PET-OMat-S (machine-learned potential) run on monoclinic Ga5NPAs3 [Cm, no. 8] finished: volume = 20.3 Å³ per atom
DFT-r2SCAN run on La2InTe [Cmcm] finished: volume = 33.8 Å³ per atom
MACE-MPA-0 (machine-learned potential) run on tetragonal Mg2PdH4 [I4/mmm, no. 139] finished: volume = 9.1 Å³ per atom
DFT-PBEsol run on Ag2Cd2I5Cl [Cm] finished: volume = 34.1 Å³ per atom
DFT-HSE06 run on orthorhombic CaCdCu4O6 [Pmm2, no. 25] finished: volume = 12.1 Å³ per atom
SevenNet-l3i5 (machine-learned potential) run on rhombohedral ordered Cd0.25Zn0.75O [R3m, no. 160], -0.8% biaxial strain in the (11-20) plane finished: volume = 13.4 Å³ per atom
DFT-HSE06 run on orthorhombic VNi5 [Cmmm, no. 65] finished: volume = 10.7 Å³ per atom
DFT-r2SCAN run on tetragonal AgAl3As2Se2 [P-4m2, no. 115] finished: volume = 23.8 Å³ per atom